Computed values

1. Ba3Ca3SeS5 (Cm): PBEsol volume 27.3 Å³/atom
2. tetragonal Nb2Co (I4/mcm, no. 140): r²SCAN lattice constant a 6.079 Å, lattice constant c 4.999 Å, density 8.802 g/cm³, mean distance to the nearest neighbour 2.569 Å